DFT results

## Mg2B in R3m
r²SCAN results
interband ε2 (3 eV): 4.0
interband ε2 (5 eV): 1.1